Simulation summary

Within r2SCAN meta-GGA, Ti-site Mo (site 1 of 7) in monoclinic C₆N₂Ti₇W (space group No. 6) (1/14 substitution) is found to have a substitution energy E_sub of 2.1 eV.
Within r2SCAN meta-GGA, Si substituting for As in Zr3CAs (space group Cmcm) (1 in 6) is found to have a substitution energy E_sub of 1.1 eV.
Within DFT (PBEsol), Tl-site Co (site 1 of 2) in rhombohedral Cl₆RbScTl₂ (space group No. 146) (1/6 substitution) is found to have a substitution energy E_sub of 3.0 eV.
Se-site Bi in monoclinic AuSeTl (space group No. 12) (1/12 substitution) was studied in optPBE-vdW (remark: doubtful: it includes the strain energy of another functional's geometry), where its substitution energy E_sub equals 1.3 eV.
Nb-site Ta (site 1 of 2) in hexagonal AlC₂Nb₄Zn (space group No. 187) (1/16 substitution) was studied in SevenNet-0 (machine-learned potential), where its substitution energy E_sub equals -0.1 eV.
Within DFT (PBEsol), Zn substituting for Ga (5-fold site) in CaNiGa6 (space group P4/mmm) (1 in 24) is found to have a substitution energy E_sub of 0.1 eV.
C-site Ge (site 3 of 5) in rhombohedral C₅Si₂Ti₂W (space group No. 160) (1/20 substitution) was studied in PET-OMAD-S (machine-learned potential), where its substitution energy E_sub equals 2.6 eV.
Within r2SCAN meta-GGA, Si substituting for Ga (9-fold site) in Gd4PdGa12 (space group Im-3m) (1 in 24) (remark: doubtful: it includes the strain energy of another functional's geometry) is found to have a substitution energy E_sub of 0.4 eV.
Within HSE06+D3(BJ), Sb substituting for Sn (next to 5 Se and 1 Te) in Sn2Se3Te (space group Pm) (1 in 8) (remark: doubtful: it includes the strain energy of another functional's geometry) is found to have a substitution energy E_sub of 0.9 eV.
Al-site Cd in orthorhombic AlAsInP (space group No. 24) (1/8 substitution) was studied in r2SCAN meta-GGA, where its substitution energy E_sub equals 1.8 eV.
Within DFT (PBEsol), In-site Ge in tetragonal As₄In₂MgSn (space group No. 121) (1/10 substitution) is found to have a substitution energy E_sub of 1.0 eV.
Cu-site Hg in tetragonal Cu₂GeMgTe₄ (space group No. 121) (1/10 substitution) was studied in PET-OMat-S (machine-learned potential), where its substitution energy E_sub equals 0.3 eV.